DFT results

Ge2SeS [P21/m, #11] by r2SCAN+rVV10 -> density 4.82 g/cc, energy relative to competing phases 46 meV atom⁻¹, cohesive energy 3.69 eV per atom
Ge3WN4 [P-3m1] by r²SCAN -> density 7.49 g/cc, energy relative to competing phases 17 meV atom⁻¹, cohesive energy 5.09 eV per atom, DOS at the Fermi level 0.06 per eV per atom
Y4SbO4I [C2/m, #12] by r²SCAN -> density 5.69 g/cc, energy relative to competing phases 37 meV atom⁻¹, cohesive energy 6.25 eV per atom, DOS at the Fermi level 0.16 per eV per atom
cesium titanium oxide (Cs23Ti12O35) [P1, #1] by r2SCAN+U -> density 4.25 g/cc, energy relative to competing phases 27 meV atom⁻¹
La-Co-Ni compound LaCo2Ni3 [Pmma, #51] by r²SCAN -> density 8.33 g/cc, energy relative to competing phases 93 meV atom⁻¹, cohesive energy 4.64 eV per atom, DOS at the Fermi level 0.62 per eV per atom
thulium scandium oxide (TmSc3O6) [Pcca, #54] by r²SCAN -> density 5.35 g/cc, energy relative to competing phases 13 meV atom⁻¹
NbCoC [P4/mmm] by r²SCAN -> density 7.60 g/cc, cohesive energy 6.47 eV per atom, DOS at the Fermi level 0.528 per eV per atom
V7O13 [P-1] by r²SCAN -> density 4.72 g/cc, energy relative to competing phases 1 meV atom⁻¹, cohesive energy 6.14 eV per atom, DOS at the Fermi level 0.26 per eV per atom
Ge3WN6 [Pm, #6] by r²SCAN -> density 6.52 g/cc, energy relative to competing phases -7 meV atom⁻¹, cohesive energy 5.10 eV per atom
hafnium osmium boride (HfOsB2) [Pnma, #62] by r²SCAN -> density 14.26 g/cc, cohesive energy 7.43 eV per atom, DOS at the Fermi level 0.206 per eV per atom
BiCrGeO5 [P212121, #19] by r2SCAN+U+rVV10 -> density 7.38 g/cc, energy relative to competing phases 3 meV atom⁻¹
TiF2 (titanium difluoride) [P-31m, #162] by r2SCAN+U -> density 3.63 g/cc; vs measured: TiF2 (phase not stated): density 3.7 g/cm³